Calculations on an O atom (neighbours Ga at 1.80 Å (which has 4 O), Zn at 1.92 Å (4 O), In at 2.16 Å (5 O); 3.18 Å from the defect) at an O vacancy holding one H (charge +1; as H on metal; the missing O was bonded to 2 In, 1 Ga and 1 Zn; nearest metals Ga at 1.8 Å, Zn at 2.0 Å, In at 2.5 Å, In at 3.1 Å and In at 3.7 Å) in InGaZnO₄ (amorphous, low density, 5.24 g/cm³) with LAK ΔSCF on r2SCAN geometries (remark: not checked against measurements; a learned potential made the glass; without the cell's charged background, about 0.2 eV higher per unit of positive charge) yield a core-level O 1s binding-energy shift (relative to its element's mean in the defect-free film) of -0.92 eV.